With HSE06 ΔSCF on r²SCAN+rVV10 geometries, we obtain for an F atom (bonded to Sn; accepting an H bond from O; one of 2 alike) of intact adsorbed SnF4 on (101) surface of α-cristobalite SiO₂ with a single-silanol density of 4.9 nm⁻² (0.61 nm⁻² coverage) (remark: its lab check passed, but had no case like this) a core-level F 1s binding energy (from the vacuum level of the adsorbate-free surface, calibrated to one measured line) of 690.93 eV.